Computed values

| Crystal | Space group | Case | Method | Remark | Result |
|---|---|---|---|---|---|
| monoclinic RuCoNi | C2/m, monoclinic | (100) face, 10.5 Å film | r2SCAN meta-GGA | - | net moment 0.93 μB per atom |
| rhombohedral Ru2CoNi | R-3m, rhombohedral | - | r2SCAN meta-GGA | doubtful | energy of formation 0.20 eV per atom |
| hexagonal RbPbAs | P63mc, hexagonal | - | r2SCAN meta-GGA | - | lattice constant a 4.342 Å; lattice constant c 13.09 Å |
| Sc2GaAlO6 | R-3 | - | DFT-LDA | - | hole mass (harmonic mean over directions) 1.165 m_e |
| orthorhombic SiSn | Pnnm, orthorhombic | (100) face, 12.0 Å film, hydrogen-capped | mBEEF | - | ionization potential 5.24 eV |
| tetragonal Sr2Cu2CoO2Se2 | I4/mmm, tetragonal | (100) face, 5.8 Å film | PBEsol+DMFT | - | calculated band gap 0.00 eV |
| tetragonal BaCu2InSe4 | I-42m, tetragonal | - | MACE-MPA-0 (machine-learned potential) | - | volume 26.3 Å³ per atom |
| Ca2PtAu | P21/m | (010) surface, 6.6 Å film | r2SCAN meta-GGA | - | density of states within about 0.2 eV of the Fermi level 0.471 states/eV per atom |